Calculated properties

AlF<sub>2</sub>I/NiAl(100) (Al-terminated) by rev-vdW-DF2 -> shortest aluminum-aluminum bond from adsorbate to surface 2.53 Å, minimum bond length from adsorbed-species fluorine to surface aluminum 1.85 Å, minimum bond length from adsorbed-species iodine to surface aluminum 2.75 Å, length of the longest Al-F bond within the adsorbed species 1.86 Å, Al-I bond length of the adsorbed species 2.78 Å